[rev-vdW-DF2] SiHI3_ad → SiHI2_ad + I_ad on TiSi2(021) (C49 phase, Si termination, axes b > c > a) (remark: this method missed its lab check; the saddle is mainly another motion than the bond's breaking): activation barrier relative to the adsorbed reactant = 0.14 eV, energy of the activated complex relative to the reactant in the gas phase = -0.51 eV
[optB88-vdW//rev-vdW-DF2] the reaction Al(CH3CH(CH2)CH3)3F* + RuF4* → Al(CH3CH(CH2)CH3)2F* + Ru(CH3CH(CH2)CH3)F4* on Al-terminated RuAl(100) (remark: the same calculation in rev-vdW-DF2 missed its lab check; the barrier may be too low, as DFT didn't follow the whole path): Ea relative to separately adsorbed reactants = 1.08 eV
[DFT-r2SCAN] InGaZnO4 in the amorphous state, O atom (bonded to 3 In and 1 Zn; 3.04 Å from the defect) at an O vacancy holding two H (charge 0; as two H on metals; the missing O was bonded to 2 In and 1 Zn; nearest metals In at 2.0 Å, In at 2.4 Å, Zn at 3.2 Å, Ga at 3.3 Å and Ga at 3.6 Å) (remark: not checked against measurements; a learned potential made the glass; with the core hole its sign may differ): initial-state contribution to the O 1s binding energy shift from the average over O atoms in the defect-free film = 0.32 eV, initial-state chemical shift of the O 1s XPS binding energy from the same atom's defect-free value = -0.09 eV
[DFT-r2SCAN] a-In-Zn-O (cation ratio In:Zn = 1:2), O atom (bonded to 1 In and 3 Zn at 1.94 to 2.22 Å), no defects, quench #2 (remark: such values missed their lab check; a learned potential made the glass): C_Q(¹⁷O) = 1.81 MHz, asymmetry parameter η of the electric field gradient tensor = 0.77
[DFT (LDA)] wurtzite Al0.75Sc0.25N with Zr on 6.25% of the cation sites and compensating vacancies on 2.08% of the cation sites, (0001) film at -3% biaxial strain, one quasi-random Al32Sc12Zr3N48 cell, single domain (remark: not checked against measurements): piezoelectric stress coefficient e33 = 2.14 C/m2, piezoelectric stress coefficient e31 = -0.80 C/m2, piezoelectric stress coefficient e15 = -0.47 C/m2, e31,f piezoelectric coefficient of a substrate-clamped film = -2.00 C/m2
[harmonic transition-state theory on RPBE//rev-vdW-DF2] the reaction Al(CH3O)Cl* → AlCl* + CH3O* on Al-terminated Al3Ta(110) (remark: the saddle has no imaginary mode on a rigid slab): log10(kf/s⁻¹) at 200 °C = 4.5, log10(kf/s⁻¹) at 300 °C = 5.9, log10(kf/s⁻¹) at 400 °C = 6.9, log₁₀(k_−1/s⁻¹), reverse step, per site with θ = 1 for each reacting adsorbate, T = 300 °C = 12.1
[scalar-relativistic r2SCAN] two-atom system of uncharged Re and Bi in free space, lowest electronic state found, unrestricted calculation: ⟨S²⟩ value at R = 0.45 Å = 1.54, ⟨S²⟩ value at R = 0.5 Å = 2.00, ⟨S²⟩ value at R = 0.6 Å = 0.00, ⟨S²⟩ value at R = 0.7 Å = 0.00, ⟨S²⟩ value at R = 0.8 Å = 0.00, ⟨S²⟩ value at R = 0.9 Å = 0.00
[r2SCAN+rVV10] monolayer GeS in the SnS structure, at -4% biaxial strain, in a form with the cell's two metals shifted opposite ways, on the polar form's lattice (remark: not checked against measurements; the gap closes away from the polar form, so it's sensitive to the k-mesh): energy difference ΔE relative to the polar phase = 246.97 meV per 4-atom cell
[B2GP-PLYP-D3(BJ)//ωB97X-D3(BJ)] electron-impact dissociative attachment of BH3(NH3) gas forming BH2(NH3) and H⁻ (remark: not checked against measurements): 0 K thermochemical threshold energy = 3.75 eV
[DFT-HSE06] cubic PdSbSe in P2_13, r2SCAN-relaxed structure: Sharvin conductance per unit area through the (001) plane = 0.281 ×10¹⁵ S/m², Sharvin conductance per unit area through the (110) plane = 0.265 ×10¹⁵ S/m², Sharvin conductance per unit area through the (111) plane = 0.265 ×10¹⁵ S/m²
[scalar-relativistic MP2] two-atom system of uncharged In and Re in free space, lowest electronic state found, head-on collision, vs. center-of-mass energy (remark: not checked against measurements; lacks spin-orbit coupling, which matters here): apsis of the collision at 1 eV = 2.237 Å, apsis of the collision at 3 eV = 2.053 Å, apsis of the collision at 10 eV = 1.797 Å, apsis of the collision at 30 eV = 1.540 Å, apsis of the collision at 100 eV = 1.242 Å
[DFT (LDA)] TiO2 (rutile), (110) film clamped to the lattice of RhO2, space group Cmm2 (remark: not checked against measurements): total-energy difference (strained minus stress-free cell) = 82.1 meV per formula unit, in-plane stress (σxx + σyy)/2 (tensile positive) = 3.6 GPa, in-plane film strain due to the basal lattice mismatch (positive if tensile) = -2.71 %, in-plane epitaxial strain applied through c (positive for tension) = 4.85 %
[HSE06 (partly with r2SCAN force constants) + T-matrix and Boltzmann transport] bixbyite indium oxide, Fe in an interstitial position, defect conc. 1E20/cm3, q = +3, 5 unpaired e⁻, excl. free-carrier scattering (remark: the same calculation in r2SCAN missed its lab check on dopants that give free carriers; the defect's scattering is probably a little low; leaves out scattering by the defect's spin or reorientation): κL (300 K, massless defect, IFC perturbation only) = 7.01 W m-1 K-1
[a mean-field microkinetic model on optB88-vdW//rev-vdW-DF2 (worse than guessing on published processes)] three-step thermal ALD of Mo on the Mo(110) surface with sequential Mo(CH2CHCH2)4, O2 and H2 exposures, doses: 10 Pa for 2 s then 100 Pa for 10 s then 100 Pa for 10 s, with 5 s purges (remark: this model missed its lab check; the precursor already loosens a ligand as it lands; the model has no sink for the precursor's carbon, so any that stays limits growth; no sign that the precursor is stable; saturation is unsure, as dense layers rebuild the surface): upper temperature limit of the ALD window (scanned from 50 to 400 °C) = 400 °C
[RPBE] gallium dangling bond back-bonded to three nitrogen atoms near the interface of Al2O3 with the (0001) surface of Al0.25Ga0.75N, 0.9 Å into the Al0.25Ga0.75N from interface 1, the Ga face, (0001), of Al0.25Ga0.75N against Al2O3, total charge 0, reaction: Ga• + HCl → Ga-Cl + H (remark: one path at one site in one model; the released atom ends up bonded, not free; not checked against measurements): forward barrier height = 0.06 eV, Ea,rev = 0.39 eV, reaction energy ΔEr (EFS − EIS) = -0.33 eV
[HSE06 on r2SCAN+rVV10 geometries] ZrO2 with the monoclinic P21/c structure and dual cation substitution by Al (12.5%) and Ta (12.5%), fully relaxed, single Zr24Al4Ta4O64 SQS (remark: not checked against measurements): calculated band gap (counting any defect levels) = 4.9 eV
[rev-vdW-DF2] the reaction CH3CHCH* → CH3CCH* + H* on Co(0001) (remark: this method missed its lab check): activation barrier relative to the adsorbed reactant = 0.19 eV
[HSE06-D3//r2SCAN+rVV10] ZrCl4 adsorbed on H-terminated Si(111), with one H on each top Si atom, undissociated, 0.87 molecules/nm² (remark: not checked against measurements): adsorption energy, negative when adsorption is favourable = -0.59 eV
[DFT-PBEsol] CoSi2 (cobalt disilicide), (335)-oriented surface, fluorite structure, unreconstructed, vicinal to (111), terraces terminated by a complete Si-Co-Si trilayer, third most stable edge termination in PBEsol at mid-range chemical potentials, lowest-coordinated atom 4-fold Co, Si deficit of 1 per period relative to bulk plus terraces (remark: not checked against measurements): γ_surf (chemical potentials midway between the pure elements' limits) = 2.2 J m⁻²
[rev-vdW-DF2] H2O bound to the (001) face of β-Mo2N terminated by both molybdenum and nitrogen: ΔE_ZPE upon adsorption = 0.08 eV, adsorbate net charge from Bader charge analysis = -0.01 e, ΔΦ (after minus before adsorption) at one adsorbate per 1.08 nm² = -0.33 eV, highest harmonic wavenumber of the adsorbate = 3602 cm-1
[DFT-r2SCAN] an extra Co atom in hydrogenated amorphous silicon nitride (SiN:H) with 20% H, charge +1, mean over cells' lowest sites (remark: the glass is a bond-switching model): Bader charge of Co = 0.70 e, net spin moment = 2 μ_B
[rev-vdW-DF2] Q³ α-cristobalite SiO2(101) surface (4.9 SiOH nm⁻²), band of the antisymmetric C-H stretch of CH3 bonded to C (12 modes per cell) at the reacting site after the step O-H* + Mo(NtBu)2(NMe2)2 → O-Mo(NtBu)2(NMe2)* + HNMe2, supercell cross-section 1.6 nm² (remark: not checked against measurements; the product may have lower forms): per-cell infrared absorption intensity for light polarized normal to the surface = 39 km/mol
[rev-vdW-DF2//r2SCAN+rVV10] bulk HfF4 in C2/c, etch reaction HfF4(s) + 2 CH3SH(g) → HfF2(SCH3)2(g) + 2 HF(g) (remark: only r2SCAN+rVV10 has a lab check's verdict): total reaction energy per atom removed = 3.82 eV
[rev-vdW-DF2] atomic carbon adsorbed on Si-terminated NbSi2(10-12): nearest-neighbour C_ads–Si_surf distance = 1.86 Å, nearest-neighbour C_ads–Nb_surf distance = 2.41 Å